formula; symmetry; theory; bandgap pressure coefficient α_P [meV/GPa]; calculated slope of E_g versus the natural logarithm of volume [eV]; calculated hydrostatic deformation potential of the lowest direct gap (dE/d ln V) [eV]; bulk modulus (K) [GPa]
triclinic C14H20N2O; P-1, no. 2; r2SCAN+rVV10; -39.4; 0.48; 0.23; 12.1
orthorhombic Sr3LiAs2H; Pnma, no. 62; DFT-r2SCAN; -4.7; 0.19; -0.14; 41.3
hexagonal PdSrO3; P63mc, no. 186; DFT-r2SCAN; -14.1; 0.97; -0.48; 69.2
tetragonal MgBaAsF; P4/nmm, no. 129; DFT-r2SCAN; 8.5; -0.41; -0.41; 47.9